DFT results

compound	symmetry	case	method	density of states within about 0.2 eV of the Fermi level [states/eV per atom]
cubic ZrAg2In	Fm-3m	(110) slab, 4.7-Å-thick slab	HISS	0.598